Simulation summary

crystal & system & functional & remark & vertical emission energy if radiative (hole capture at charge 0) [eV] \\
\hline
baddeleyite-type hafnium oxide & Li interstitial, spin state with total moment 0 μB for defect charge +1 and 1 μB for defect charge 0 & DD-r²SCAN & one charge is never the lowest (negative U); the host also self-traps holes; such values missed their lab check & 4.85 \\